DFT results

hybrid DFT (HSE06) predicts that an interstitial iridium atom (Ir$_{i}$) in wurtzite gallium nitride (charge +2, spin 1/2, about Cs symmetry, nucleus: N with 4 Ga at 1.89 to 1.95 Å, 4.05 Å from the atom with the most spin) (remark: this charge is never the stable one) has an a$_{iso}$(¹⁴N) of 7.50 MHz, a ¹⁴N anisotropic hyperfine constant b (A∥ = a + 2b) of 2.15 MHz, an e²Qq/h (¹⁴N) of 0.59 MHz, a η of 0.47, a Voronoi atomic spin population ρ of 0.040 electrons and a s-projected spin magnetization within the atom's PAW sphere of 0.003 electrons. r2SCAN on HSE06 geometries gives B on Al's site next to interstitial N in wurtzite AlN (P63mc) (charge +2, spin 1/2, about Cs symmetry, nucleus: N with 2 N at 1.40 to 1.41 Å and 1 B at 1.45 Å, part of the defect and with the most spin) (remark: in a test radical the isotropic part was over 25% off the all-electron value) an a$_{iso}$(¹⁴N) of 52.7 MHz and a ¹⁴N anisotropic hyperfine constant b (A∥ = a + 2b) of 34.9 MHz. PBEsol on HSE06 geometries predicts that C on B's site next to a vacancy of N in h-BN (P63/mmc) (at the measured lattice, charge +1, spin 1/2, about C2v symmetry, nucleus: N with 1 C at 1.32 Å and 2 B at 1.48 to 1.50 Å, 1.32 Å from the atom with the most spin, mean of 2 alike) has an a$_{iso}$(¹⁴N) of 12.1 MHz, a ¹⁴N anisotropic hyperfine constant b (A∥ = a + 2b) of 2.92 MHz, an e²Qq/h (¹⁴N) of 1.20 MHz and a Voronoi atomic spin population ρ of 0.024 electrons.